Calculations on Ge2MoSi2Ta (Amm2, #38) with DFT (PBEsol) yield a DOS near EF (about ±0.2 eV) of 0.282 states/eV per atom, a Voigt–Reuss–Hill shear modulus of 151.0 GPa, a Young's modulus (Voigt–Reuss–Hill average) of 356.9 GPa, a directionally averaged bare plasma frequency of 4.112 eV, a (ρλ)_avg over directions of 17.15 10⁻¹⁶ Ω m² and an isotropic Poisson ratio (VRH) of 0.182.
With OFR2, we obtain for ZrTiN2 (zirconium titanium nitride) (P-6m2, #187) a DOS near EF (about ±0.2 eV) of 0.286 states/eV per atom and an average Fermi velocity of 4.137 10⁵ m/s.
Calculations on Cu3Te2 (R32) (on the lattice of Pd3Te2) with MS-B86bl yield a DOS near EF (about ±0.2 eV) of 0.771 states/eV per atom.
Calculations on TaSi (tantalum silicide) (I41/amd, #141) with DFT (PBEsol) yield a DOS near EF (about ±0.2 eV) of 0.694 states/eV per atom, an average Fermi velocity of 4.756 10⁵ m/s, a directionally averaged bare plasma frequency of 6.144 eV, a ħω_p,ab of 6.227 eV, an intraband plasma frequency ωp (E ∥ c) of 5.977 eV and a (ρλ)_avg over directions of 8.071 10⁻¹⁶ Ω m².
With DFT (PBEsol), we obtain for WNi6Zn intermetallic (P4/mmm, #123) (biaxial ε∥ = +1%, (001) plane) a DOS near EF (about ±0.2 eV) of 0.286 states/eV per atom, a strain energy of 2.080 meV atom⁻¹ and a ⟨σ∥⟩ (tension positive) of 2.906 GPa.
With LDA+SOC, we obtain for ZrTiTe4 (zirconium titanium telluride) (P2/m, #10) (biaxial ε∥ = -1.2%, (100) plane) (remark: doubtful) a DOS near EF (about ±0.2 eV) of 0.423 states/eV per atom.
With r2SCAN meta-GGA, we obtain for TaWMoRu intermetallic (F-43m, #216) a DOS near EF (about ±0.2 eV) of 0.695 states/eV per atom and an average Fermi velocity of 4.097 10⁵ m/s.
Calculations on CdPt5As (cadmium platinum arsenide) (P4/mmm, #123) (in the CdPt5P lattice) with r²SCAN+D3(BJ)-ATM yield a DOS near EF (about ±0.2 eV) of 0.399 states/eV per atom.